[r²SCAN] a (10-13) grain boundary in Ru with O in hole 1 and O in hole 3: segregation energy per defect = -1.71 eV, boundary energy = -1.66 J/m², excess volume = 0.889 Å, specific resistance = 0.842 fΩ m²
[PET-MAD (a learned potential, grain ang: 18, relaxed ang: 13)] Σ13(320) grain boundary in Mo (second structure) with C atoms at interstitial sites 1 and 2: segregation energy per defect = -2.16 eV, boundary energy = -0.0248 J/m², excess volume = 0.315 Å
[PET-MAD (a learned potential)] a Σ3(112) grain boundary in Cu with S in hole 1, in a 2-fold cell: segregation energy per defect = -0.262 eV, boundary energy = 0.521 J/m², excess volume = 0.731 Å
[r2SCAN (our DFT code, relaxing)] Σ3(111) CSL boundary in Ir hosting boron in interstitial void no. 1: segregation energy per defect = -0.71 eV, boundary energy = -1.58 J/m², excess volume = 1.05 Å
[r2SCAN (our DFT code, relaxing)] a Σ3(111) grain boundary in Cu with O in hole 3, in a 3-fold cell: segregation energy per defect = -0.248 eV, boundary energy = -0.222 J/m², excess volume = 0.633 Å, specific resistance = 1.895 fΩ m²
[PET-MAD (a learned potential)] Σ13(510) grain boundary in W with Cl at interstitial sites 1 and 2: segregation energy per defect = -3.05 eV, boundary energy = -1.60 J/m², excess volume = 1.18 Å
[PET-MAD (a learned potential)] a (10-14) grain boundary in Ru with its roomy atom taken out and its tight atom taken out: segregation energy per defect = -0.78 eV, boundary energy = 3.23 J/m², excess volume = 0.827 Å
[PET-MAD (a learned potential)] Σ13(510) grain boundary in Cu with a vacancy at the loose site: segregation energy per defect = 0.0653 eV, boundary energy = 1.55 J/m², excess volume = 0.622 Å
[PET-MAD (a learned potential)] second configuration of the Σ3(112) grain boundary in molybdenum with interstitial boron at site 1: segregation energy per defect = -1.39 eV, boundary energy = -1.24 J/m², excess volume = 0.500 Å
[r2SCAN (our DFT code, relaxing)] a Σ3 twist (110) grain boundary in Mo with O in hole 1 and O in hole 2 and O for its roomy atom: segregation energy per defect = -2.05 eV, excess volume = 1.14 Å, specific resistance = 2.446 fΩ m²
[PET-MAD (a learned potential)] a Σ3(112) grain boundary in Mo with S in hole 1 and C in hole 2, in a 3-fold cell: segregation energy per defect = -0.358 eV, excess volume = 0.561 Å
[r²SCAN] a Σ5(310) grain boundary in Mo with S in hole 1, in a 2-fold cell: segregation energy per defect = -2.85 eV, excess volume = 0.561 Å, specific resistance = 0.8959 fΩ m²
[PET-MAD (a learned potential)] (10-13) GB in Ru with interstitial C at site 1 and S substituting for Ru at the compressed site: segregation energy per defect = -0.691 eV, boundary energy = -0.371 J/m², excess volume = 0.927 Å
[PET-MAD (a learned potential)] (11-24) grain boundary in ruthenium with carbon occupying interstitial position 3: segregation energy per defect = -0.199 eV, excess volume = 0.518 Å
[PET-MAD (a learned potential)] Ru (10-15) GB with O_i (site 2) + C_Ru (loose site) + S_Ru (tight site): segregation energy per defect = -0.803 eV, boundary energy = 0.512 J/m², excess volume = 0.967 Å
[r2SCAN (our DFT code, on a learned potential's structure, mesh ang: 32)] Σ3(111) grain boundary in Cu with C in hole 1 and its roomy atom taken out and S for its tight atom, in a 4-fold cell: segregation energy per defect = -0.318 eV, boundary energy = 0.177 J/m²
[PET-MAD (a learned potential)] a (10-11) grain boundary in Ru with S in hole 1, in a 2-fold cell: segregation energy per defect = 0.0515 eV, boundary energy = 0.43 J/m², excess volume = 0.518 Å
[PET-MAD (a learned potential)] Σ5(310) grain boundary in Co, second form, with its roomy atom taken out: segregation energy per defect = -2.27 eV, boundary energy = 1.44 J/m², excess volume = 0.217 Å
[PET-MAD (a learned potential)] (10-11) grain boundary in ruthenium where C occupies void 1 and O occupies void 2: segregation energy per defect = -0.723 eV, boundary energy = -1.36 J/m², excess volume = 0.871 Å
[PET-OMATPES (a learned potential)] Σ5 twist (100) grain boundary in Co, second form, with B in hole 1 and S in hole 2 and B in hole 3: segregation energy per defect = -1.94 eV, boundary energy = -1.41 J/m², excess volume = 0.784 Å
[PET-MAD (a learned potential)] a Σ9(114) grain boundary in Mo with O in hole 1 and C in hole 2 and C for its tight atom: segregation energy per defect = -1.81 eV, boundary energy = -2.27 J/m², excess volume = 0.995 Å
[PET-MAD (a learned potential)] Σ27(115) Ir GB with S_i in cavity 1: segregation energy per defect = -2.11 eV, excess volume = 0.670 Å
[PET-MAD (a learned potential)] a Σ3(112) grain boundary in Cu with C in hole 1 and C in hole 3, in a 2-fold cell: segregation energy per defect = -0.536 eV, boundary energy = 0.106 J/m², excess volume = 0.442 Å
[PET-MAD (a learned potential, grain ang: 16, relaxed ang: 12)] a Σ11(113) grain boundary in Rh with B in hole 1 and H in hole 2: segregation energy per defect = -0.404 eV, boundary energy = -0.652 J/m², excess volume = 0.680 Å
[r2SCAN (our DFT code, relaxing)] Σ5(210) GB in Ir with interstitial Si at site 1: segregation energy per defect = -1.45 eV, boundary energy = 0.242 J/m², excess volume = 0.897 Å, specific resistance = 0.6197 fΩ m²
[PET-MAD (a learned potential)] molybdenum Σ = 3 (112) boundary with one compressed-site vacancy per 2-fold supercell: segregation energy per defect = -0.173 eV, boundary energy = 2.21 J/m², excess volume = 0.447 Å
[r2SCAN (VASP, on a learned potential's structure, coarse mesh)] Σ19(331) Rh grain boundary with Si at interstitial site 2, B at interstitial site 3, B at the loose substitutional site and Si at the tight substitutional site in a 2-fold supercell: segregation energy per defect = -0.48 eV, boundary energy = 0.304 J/m²
[PET-MAD (a learned potential)] Σ3(111) W grain boundary co-doped with O (interstitial site 1) and Si (spacious substitutional site): segregation energy per defect = -1.72 eV, excess volume = 1.47 Å
[r²SCAN] Σ11(113) boundary of rhodium with Si solute in interstice 1: segregation energy per defect = -0.366 eV, boundary energy = 0.0133 J/m², excess volume = 1.02 Å
[PET-MAD (a learned potential)] Σ19(331) grain boundary in Ir with Si in hole 1 and H in hole 2: segregation energy per defect = -0.777 eV, boundary energy = -0.232 J/m², excess volume = 0.898 Å
[PET-MAD (a learned potential)] Σ11(113) GB in Rh with substitutional P at the compressed site (2× supercell): segregation energy per defect = -0.291 eV, boundary energy = 0.237 J/m², excess volume = 0.737 Å
[r2SCAN (our DFT code, relaxing)] Σ27(115) boundary of Rh co-doped with F (interstitial site 1) and Cl (large-volume substitutional site): segregation energy per defect = -2.45 eV, boundary energy = -2.74 J/m², excess volume = 1.66 Å, specific resistance = 0.6482 fΩ m²